DFT results

formula  system  theory  shortest B-W distance [Å]  Bader charge of the B solute [e]  expansion normal to the boundary, relative to the clean one [Å]
B solute at a symmetric Σ11 (332)/[11̄0] tilt boundary in BCC W  interstitial occupancy, solute areal density of 4.25×10¹⁴ cm⁻²  r2SCAN  2.18  -1.11  0.30